LAK on r2SCAN geometries gives a Ga atom (neighbours O at 1.84, 1.88, 1.88 and 1.90 Å; nearest metal Ga at 3.07 Å; 4.72 Å from the defect) at an O vacancy (charge +1; the missing O was bonded to 3 Ga; nearest metals Ga at 1.8 Å, Ga at 2.5 Å, Ga at 2.7 Å, In at 3.0 Å and Ga at 3.3 Å) in amorphous In-Ga oxide (In:Ga = 1:1) (remark: a learned potential made the glass; it may ionize in a larger cell; this form is never the stable one in HSE06) a s contribution to the local spin moment in the PAW sphere of 0.008 electrons, a np↑ − np↓ within the atomic PAW sphere of 0.005 electrons and a d-projected spin population within the atomic PAW sphere of 0.001 electrons.

LAK on r2SCAN geometries predicts that an In atom (neighbours O at 2.11, 2.15, 2.18, 2.34 and 2.39 Å; H at 1.91 Å; nearest metal Ga at 2.99 Å; 1.91 Å from the defect) at an O vacancy holding one H (charge 0; as H on metal; the missing O was bonded to 2 In and 2 Zn; nearest metals Zn at 1.9 Å, In at 2.0 Å, In at 2.5 Å, Zn at 2.8 Å and In at 3.5 Å) in a-InGaZnO4 (cooling rate 270 K/ps) (remark: a learned potential made the glass; this form is never the stable one in HSE06) has a s contribution to the local spin moment in the PAW sphere of -0.001 electrons, a np↑ − np↓ within the atomic PAW sphere of 0.000 electrons and a d-projected spin population within the atomic PAW sphere of 0.000 electrons.